Simulation summary

Calculations on Ti3ZnC (titanium zinc carbide) [R-3m] with DFT (LDA) yield an average DOS within approximately ±0.4 eV of the Fermi level of 0.627 states/eV per atom.
With DFT (r2SCAN), we obtain for a neutral Pt interstitial in SrZr2Pt2 [I4/mmm] (25-atom cell) an average DOS within approximately ±0.4 eV of the Fermi level of 0.530 states/eV per atom.
Calculations on Ag_Ti in Ti-W-Ru-Al compound Ti2WRu6Al3 [P-3m1] (1 in 6) with DFT-PBEsol yield an average DOS within approximately ±0.4 eV of the Fermi level of 0.346 states/eV per atom.
Calculations on Ge_As (3-fold site) in Ga2B3N3As2 [Cm] (25% Ge) with hybrid DFT (HSE06) yield an average DOS within approximately ±0.4 eV of the Fermi level of 0.032 states/eV per atom.
With DFT (r2SCAN), we obtain for Ag_Ni (site 1 of 5) in V-Ni-Ga compound VNi14Ga [P4/mmm] (1 in 28) (remark: doubtful) an average DOS within approximately ±0.4 eV of the Fermi level of 0.957 states/eV per atom, a spin polarisation near the Fermi level of -61.15 %, a net spin magnetization integrated over the cell of 11.62 μB and a maximum site-projected spin moment of 0.944 μB.
Calculations on neutral V_Rh (site 1 of 2) in BaRh3Ge2 (barium rhodium germanide) [Imma] (36-atom cell) with DFT-PBEsol yield an average DOS within approximately ±0.4 eV of the Fermi level of 0.392 states/eV per atom.
With DFT (LDA), we obtain for Sb_Si (next to 3 Co, 5 Hf and 1 Si) in Hf3CoSi3 (hafnium cobalt silicide) [C2/m] (16.7% Sb) (remark: doubtful: the average over energy may be far from the value at the Fermi level itself, and can even change the other way) an average DOS within approximately ±0.4 eV of the Fermi level of 0.495 states/eV per atom.
With r2SCAN+SOC, we obtain for the Ba-Au-Sn compound Ba2AuSn3 [Fmmm] an average DOS within approximately ±0.4 eV of the Fermi level of 0.337 states/eV per atom.
Calculations on Bi_Si in ditantalum silicide (Ta2Si) [I4/mcm] (1 in 8) with r2SCAN-L yield an average DOS within approximately ±0.4 eV of the Fermi level of 0.613 states/eV per atom.
Calculations on neutral Cr_N in Cr3N (chromium nitride) [P312] (24-atom cell) with MS1 yield an average DOS within approximately ±0.4 eV of the Fermi level of 0.848 states/eV per atom.
With hybrid DFT (HSE06), we obtain for Zn substituting for W (8-fold site) in W2As3 [C2/m] (1 in 12) an average DOS within approximately ±0.4 eV of the Fermi level of 0.294 states/eV per atom.
With hybrid DFT (HSE06), we obtain for La3Co2In4 [P3] an average DOS within approximately ±0.4 eV of the Fermi level of 0.560 states/eV per atom.
Calculations on neutral Ca_Mg (next to 2 Ca and 10 Mg) in Ca-Mg-Zr compound CaMg14Zr [P-6m2] (32-atom cell) with hybrid DFT (HSE06) yield an average DOS within approximately ±0.4 eV of the Fermi level of 0.466 states/eV per atom.
With GAM, we obtain for neutral Zn_Sn (9-fold site) in Co-Zn-Sn compound Co2ZnSn4 [R-3m] (28-atom cell) an average DOS within approximately ±0.4 eV of the Fermi level of 0.607 states/eV per atom.
With MVS, we obtain for neutral Ru_Co in Cr-Ru-Co compound CrRu2Co [P4/mmm] (32-atom cell) (remark: doubtful) an average DOS within approximately ±0.4 eV of the Fermi level of 1.045 states/eV per atom, a spin polarisation near the Fermi level of -20.19 %, a net spin magnetization integrated over the cell of 5.276 μB and a maximum site-projected spin moment of 2.922 μB.
Calculations on Mg_Cu in auricupride (AuCu3) (16.7% Mg) with hybrid DFT (HSE06) yield an average DOS within approximately ±0.4 eV of the Fermi level of 0.254 states/eV per atom.
Calculations on La3Bi2S (lanthanum bismuth sulfide) [P-3m1] with SOGGA yield an average DOS within approximately ±0.4 eV of the Fermi level of 0.389 states/eV per atom.
Calculations on a neutral Se vacancy in Sc5Se4 [I4/m] (27-atom cell) with DFT (LDA) yield an average DOS within approximately ±0.4 eV of the Fermi level of 0.928 states/eV per atom.
Calculations on neutral V_Si (site 4 of 8) in Zr3Ti4NiSi8 (zirconium titanium nickel silicide) [Pm] (32-atom cell) with DFT-PBEsol yield an average DOS within approximately ±0.4 eV of the Fermi level of 0.602 states/eV per atom.
Calculations on neutral V_Ca in Ca-Rh-Zn compound CaRhZn [C2/m] (36-atom cell) with N12 yield an average DOS within approximately ±0.4 eV of the Fermi level of 0.580 states/eV per atom.
Calculations on N_C (site 1 of 3) in Zr4NbC5 (zirconium niobium carbide) [R-3m] (20% N) with hybrid DFT (HSE06) yield an average DOS within approximately ±0.4 eV of the Fermi level of 0.206 states/eV per atom.
Calculations on Ca4FeNi2C5 (calcium iron nickel carbide) [C2/m] with hybrid DFT (HSE06) (remark: not the ground state; doubtful: the cell isn't fully relaxed) yield an average DOS within approximately ±0.4 eV of the Fermi level of 0.152 states/eV per atom, a spin polarisation near the Fermi level of -7.20 % and a maximum site-projected spin moment of 2.761 μB.
Calculations on Mo_Pt in L12 TiPt3 (1 in 24) with AM05 (remark: doubtful) yield an average DOS within approximately ±0.4 eV of the Fermi level of 0.541 states/eV per atom.
Calculations on neutral V_Ag in Ba-La-Ag compound BaLa3Ag4 [P4/mmm] (32-atom cell) with WC yield an average DOS within approximately ±0.4 eV of the Fermi level of 1.080 states/eV per atom.